First-principles data

## amorphous Ga-Zn oxide (Ga:Zn = 1:5), O atom (bonded to 2 Ga and 2 Zn; 3.90 Å from the defect) at interstitial H (charge +1; as a hydroxyl; nearest metals Zn at 2.5 Å, Ga at 2.5 Å, Zn at 2.5 Å, Zn at 2.6 Å and Zn at 2.7 Å)
r²SCAN results
remark: not checked against measurements; a learned potential made the glass; without the cell's charged background, about 0.2 eV higher per unit of positive charge; with the core hole its sign may differ
O 1s XPS binding energy shift (initial-state approximation) referenced to the mean of all O sites in the defect-free film: 0.94 eV
change in the atom's initial-state O 1s binding energy on introducing the defect: 0.03 eV

## gaseous Sb(CF3)Cl2, name: dichloro(trifluoromethyl)antimony
G0W0@ωB97X-D3(BJ)//ωB97X-D3(BJ) results
remark: not checked against measurements
binding energy of occupied level 14, counted from the highest, with levels of like energy grouped: 23.5 eV
binding energy of occupied level 15, counted from the highest, with levels of like energy grouped: 25.2 eV
binding energy of occupied level 16, counted from the highest, with levels of like energy grouped: 26.0 eV
binding energy of occupied level 17, counted from the highest, with levels of like energy grouped: 38.3 eV
binding energy of occupied level 18, counted from the highest, with levels of like energy grouped: 41.0 eV

## titanium diboride [P6/mmm], Cr(i) migration
r²SCAN results
remark: not checked against measurements; may not be converged with the cell's size
solution energy at the highest saddle point, relative to bulk Cr: 10.31 eV

## beta-silicon nitride, nitrogen-site arsenic (As(N)), 6h site of nitrogen, -2 charge state, off-site relaxed As
r²SCAN results
on-site spring constant k_min of arsenic in the most compliant direction: 7.4 eV/Å²
on-site force constant of As along the intermediate principal axis: 21.4 eV/Å²
on-site force constant of As along the stiffest direction: 30.8 eV/Å²

## scission of surface-bound CHCHC into surface-bound C2H2 and a carbon adatom on Rh(100)
r²SCAN+rVV10//rev-vdW-DF2 results
remark: not checked against measurements
reaction energy relative to isolated adsorbed species, without coadsorbate interactions: -1.29 eV

## clean W(110), surface W atom (bonded to 10 W, and to C and O of the adsorbate; 0.1 Å above the adsorbate-free surface's top heavy atom; one of 4 alike) beside the adsorbed product of the step Ru(dmbd)(CO)3 → Ru(dmbd)(CO)2* + CO* (dmbd = 2,3-dimethylbutadiene), adsorption density 0.88 nm⁻²
RPBE ΔSCF on r²SCAN+rVV10 geometries results
remark: its lab check passed, but had no case like this; the product may have lower forms
binding energy of the W 4f7/2 photoemission line (zero at the Fermi level, calibrated using one measured line): 31.38 eV
W 4f7/2 BE shift from the substrate signal: -0.01 eV

## amorphous In-Zn oxide (In:Zn = 2:1), H atom (neighbours Zn at 1.67 Å (which has 3 O), In at 2.04 Å (5 O); nearest O at 2.61 and 2.62 Å) at interstitial H (charge -1; as H on metal; nearest metals Zn at 1.7 Å, In at 2.0 Å, Zn at 2.5 Å, In at 3.1 Å and In at 3.3 Å)
r²SCAN results
remark: such values missed their lab check, which had only other elements; a learned potential made the glass; usually not the lowest form at this charge; includes a lasting rearrangement of the glass
²H quadrupole coupling C_Q (eQV_zz/h): 0.051 MHz
quadrupole asymmetry parameter η: 0.29

## a shorted capacitor of tetragonal (P42/nmc) Hf0.5Zr0.5O2 (100) between RuAl(110) electrodes, 8 cation planes thick, ordered alloy, clamped to the polar phase's lattice, pseudocubic indices, fourfold axis in the plane along the polar phase's long axis, CsCl-type RuAl strained to fit the film, abrupt single-domain model
PBEsol with a finer k-mesh on r²SCAN+rVV10 geometries results
remark: not checked against measurements
total energy referenced to the corresponding polar-phase capacitor: 54 meV per formula unit

## amorphous oxide with a metal composition of In:Ga:Zn = 1:3:6, O atom (bonded to 1 In and 3 Zn; 3.79 Å from the defect) at interstitial H (charge -1; as H on metal; nearest metals Zn at 1.6 Å, Zn at 1.8 Å, Zn at 2.6 Å, Ga at 2.9 Å and Ga at 3.4 Å)
r²SCAN results
remark: such values missed their lab check; a learned potential made the glass; usually not the lowest form at this charge; includes a lasting rearrangement of the glass
C_Q (e²qQ/h) of ¹⁷O: -2.96 MHz
quadrupole asymmetry parameter η: 0.47

## gas-phase protolysis ScCp2Cl + CH3CH2OH → Sc(CH3CH2O)Cp2 + HCl
collision-limit rate theory on ωB97M-V//ωB97X-D3(BJ) results
remark: this method missed its lab check on rates; no saddle was found, and the real rate may be far lower
upper bound on log₁₀(k_∞/k_coll) at 100 °C: -8.8
upper bound on log₁₀(k_∞/k_coll) at 200 °C: -7.4
upper bound on log₁₀(k_∞/k_coll) at 300 °C: -6.5
upper bound on log₁₀(k_∞/k_coll) at 400 °C: -5.8

## reaction SiCl* → Cl* + Si* on Ru/Si-terminated CsCl-type RuSi(110) precovered with 6.2 P per nm², lateral cell area: 0.97 nm²
rev-vdW-DF2 results
remark: not checked against measurements; the surface itself rearranges
reaction energy relative to isolated adsorbed species, without coadsorbate interactions: 0.67 eV

## uncoated GaN(10-10) substrate, ordered monolayer of the phosphonic acid C12H27O3P (R-PO(OH)2 → RPO3H* + H*, R = dodecyl, H* on a surface anion), 3.04 molecules per square nanometre, with 1 in the computational cell
optB88-vdW on rev-vdW-DF2 geometries results
remark: this kind of calculation missed its lab check; such changes were mostly too negative; protons moved, so the layer isn't quite the equation's product
coating-induced work function change Δφ from the vacuum level shift under flat-band conditions: 0.49 eV